Calculated properties

1. BiSbSe₃, 2D form, both in-plane lattice constants changed by -1.2%: HSE06 (remark: doubtful) conduction band minimum below the vacuum level 4.83 eV
2. CuInP₂Se₆, 2D form, uniaxial ε = +2% along the shortest lattice translation: rVV10 conduction band minimum below the vacuum level 4.62 eV
3. InGaSe2, sheet: SCAN (remark: doubtful) conduction band minimum below the vacuum level 4.36 eV
4. PtSe₂, 2D form, both in-plane lattice constants changed by +2%: RPBE conduction band minimum below the vacuum level 4.37 eV
5. BiSbS₃, 2D form: PBE (remark: doubtful) conduction band minimum below the vacuum level 5.28 eV
6. PbSnO₂, 2D form, both in-plane lattice constants changed by +2%: PBE (remark: doubtful) conduction band minimum below the vacuum level 3.22 eV
7. NbSeSCl2, sheet, on the lattice of NbSeSBr2: PBE conduction band minimum below the vacuum level 3.82 eV
8. Pb₃Ge₅S₃Se₅, 2D form: r²SCAN+rVV10 (remark: doubtful) conduction band minimum below the vacuum level 4.24 eV
9. Bi4Sb2Te9, sheet, -1% biaxial strain in its plane: PBE+D3 (remark: doubtful) conduction band minimum below the vacuum level 4.14 eV
10. ordered Cd₀.₅Hg₀.₅Br₂, 2D form: HSE06 conduction band minimum below the vacuum level 4.65 eV
11. SnPtSe₄, 2D form: PBE conduction band minimum below the vacuum level 4.66 eV
12. Ga3SbTe6, sheet: PBEsol (remark: doubtful) conduction band minimum below the vacuum level 4.65 eV
13. ZnH₂O₂, 2D form: PBEsol+U conduction band minimum below the vacuum level 1.38 eV
14. BiSb₅Se₉, 2D form, uniaxially strained in-plane by +0.8%, normal to a shortest lattice vector: PBEsol conduction band minimum below the vacuum level 5.00 eV
15. MnTiCl₆, 2D form, both in-plane lattice constants changed by +1.2%: PBEsol conduction band minimum below the vacuum level 5.63 eV
16. ordered In₀.₅Ga₀.₅Te, 2D form: PBEsol (remark: doubtful) conduction band minimum below the vacuum level 4.04 eV
17. BiSbTe₃, 2D form, both in-plane lattice constants changed by +1%: vdW-DF-cx (remark: doubtful) conduction band minimum below the vacuum level 4.48 eV
18. ZrSn₂S₆, 2D form: HSE06@PBE conduction band minimum below the vacuum level 5.27 eV
19. MoTe2, sheet: PBE conduction band minimum below the vacuum level 3.80 eV
20. BSb, sheet: HSE06 conduction band minimum below the vacuum level 4.15 eV
21. WMoS4, sheet, +4% biaxial strain in its plane: HSE06@PBE conduction band minimum below the vacuum level 4.37 eV
22. GeTe, 2D form: r2SCAN conduction band minimum below the vacuum level 3.30 eV
23. GeSb₂STe₃, 2D form, uniaxially strained in-plane by +3%, normal to a shortest lattice vector: HSE03 (remark: doubtful) conduction band minimum below the vacuum level 4.95 eV
24. PbSe, 2D form: PBE conduction band minimum below the vacuum level 3.13 eV